[ωB97M-V//ωB97X-D3(BJ)] gaseous ScMe, name: methylscandium (remark: spin-contaminated; not a one-electron transition, so may not be a spectrum's first strong band): proportion of Sc 4s character in the vertically ionised molecular orbital = 68 %, proportion of Sc 3d character in the vertically ionised molecular orbital = 22 %, share of the vertical-ionization hole orbital not accounted for by the isolated atoms' occupied shells = 10 %, root-mean-square (RMS) radius of the orbital from which the electron is removed in vertical ionization = 1.9 Å